{"compound": "SiC", "space_group": "P-6m2", "system": "sheet, 1 layer", "method": "r2SCAN+rVV10", "ionization potential [eV]": 5.2, "expt.": "SiC (cubic, F-43m): ionisation energy = 7 eV (photoemission threshold)"}
{"compound": "C1 Hf4 N3", "space_group": "Cmmm, orthorhombic", "system": "neutral nitrogen-site vacancy (site 1 of 2), 32-atom cell, from the pure elements", "method": "PET-MAD-S 1.6 (machine-learned potential)", "formation energy [eV]": 3.4}
{"compound": "chalcopyrite AgInSe₂", "space_group": "I4̄2d, tetragonal", "system": "(110) surface plane, 10.7 Å film", "method": "PBE", "remark": "doubtful: it includes the strain energy of another functional's geometry", "surface energy [J/m²]": 0.3}
{"compound": "C1 N3 Ti4", "space_group": "Cmmm, orthorhombic", "system": "neutral carbon-on-nitrogen antisite defect (site 1 of 2), 32-atom cell, from the pure elements", "method": "RPBE", "remark": "doubtful: it includes the strain energy of another functional's geometry", "formation energy [eV]": 1.7}